## TaPdSi (space group Pnma)
r²SCAN results
root-mean-square Fermi speed ⟨v_F²⟩^(1/2): 2.90 10⁵ m/s
anisotropy ratio of the plasma frequency (max/min): 1.18

## CuO9W3 (space group P4/mmm, tetragonal)
r²SCAN results
root-mean-square Fermi speed ⟨v_F²⟩^(1/2): 5.94 10⁵ m/s

## P3Pd (space group Im-3, cubic)
r²SCAN results
root-mean-square Fermi speed ⟨v_F²⟩^(1/2): 2.81 10⁵ m/s

## Nb5Pt3 (space group Pmn21, orthorhombic)
r²SCAN results
root-mean-square Fermi speed ⟨v_F²⟩^(1/2): 1.90 10⁵ m/s

## Ge3La3Ru2 (space group Cmcm, orthorhombic)
r²SCAN results
root-mean-square Fermi speed ⟨v_F²⟩^(1/2): 2.10 10⁵ m/s

## MnOs2V (space group Fm-3m, cubic)
r²SCAN results
root-mean-square Fermi speed ⟨v_F²⟩^(1/2): 4.93 10⁵ m/s

## B4Mn2Mo (space group Immm, orthorhombic)
r²SCAN results
root-mean-square Fermi speed ⟨v_F²⟩^(1/2): 4.62 10⁵ m/s
squared plasma energy (ħω_p)² of the majority spin channel less that of the minority channel: -3.7 eV²

## BaAg2Bi2 (space group I4/mmm)
r²SCAN results
root-mean-square Fermi speed ⟨v_F²⟩^(1/2): 6.98 10⁵ m/s
intermediate plasma frequency ω_p normalized to the smallest ω_p: 2.5